Task: estimate the DFT-PBEsol result for TiMg2 in P6/mmm.
Answer: electronic density of states near the Fermi level (within about 0.2 eV) 1.296 states/eV per atom, mean Fermi speed 2.225 10⁵ m/s, Hill shear modulus 31.75 GPa, Young's modulus (Voigt–Reuss–Hill average) 80.86 GPa, single-crystal elastic constant C11 121.8 GPa and single-crystal elastic constant C12 35.94 GPa

Q: What does DFT (r2SCAN) give for ZrNb2N in P4/nmm (remark: doubtful: the average over energy may be far from the value at the Fermi level itself, and can even change the other way)?
A: The electronic density of states near the Fermi level (within about 0.2 eV) is 0.680 states/eV per atom.